Computed values

Crystal & Case & Functional & Remark & Electron injection barrier at the electrode from which the polarization points away [eV] & n-type Schottky barrier with polarisation pointing towards the interface [eV] & Hole Schottky barrier height with polarization pointing away from the interface [eV] & Φ_p (P pointing toward the interface) [eV] \\
\hline
a shorted capacitor of wurtzite Al0.67Sc0.33N (0001) between Pt(111) electrodes & 8 cation planes thick, ordered alloy with zigzag chains of the rarer cation, fcc Pt strained to fit the film, abrupt single-domain model, with Hf in place of all the outermost cations at its top interface, polarized toward the top interface & HSE06 band edges on the r²SCAN+rVV10 line-up & this method missed its lab check & 1.93 & 1.34 & 2.02 & 2.61 \\
shorted metal-ferroelectric-metal structure of Pca2_1 HfO2(111) with Ru(0001) as top and bottom electrodes & 6 cation planes thick, hcp Ru strained to fit the film, abrupt single-domain model, polarization counted from cubic fluorite, with 1/2 H added for each outermost cation at its top interface, polarized toward the top interface & LDA on r²SCAN+rVV10 geometries & the same calculation in HSE06 missed its lab check & 1.74 & 1.83 & 2.56 & 2.47 \\
MFM capacitor at V = 0 (film: Pca21 Hf0.5Zr0.5O2 (001), both electrodes: TiN (111) with Ti termination) & 8 cation planes thick, ordered alloy, rock-salt TiN strained to fit the film, abrupt single-domain model, polarization counted from cubic fluorite, with 1/2 H added for each outermost cation at its top interface, polarized away from the top interface & HSE06 band edges on the r²SCAN+rVV10 line-up & this method missed its lab check; the film became distorted at an interface & 1.43 & 0.83 & 4.31 & 4.91 \\